Computed values

According to r2SCAN, Ti2SnN (P63/mmc) has a lattice parameter a of 3.156 Å, a c-axis lattice parameter of 13.41 Å, a crystallographic density Dx of 6.558 g/cc and an average nearest-neighbour interatomic distance of 2.312 Å.